| compound | space group | case | functional | remark | base-10 logarithm of the number of vacancies per host atom needed to bind half of the sulfur atoms at 100 °C | base-10 logarithm of the number of vacancies per host atom needed to bind half of the sulfur atoms at 400 °C | base-10 logarithm of the number of vacancies per host atom needed to bind half of the sulfur atoms at 800 °C |
|---|---|---|---|---|---|---|---|
| tetragonal WSi2 | I4/mmm, tetragonal | sulfur trapped by the silicon vacancy | RPBE on rescaled r2SCAN geometries | not checked against measurements | -85.1 | -47.4 | -29.9 |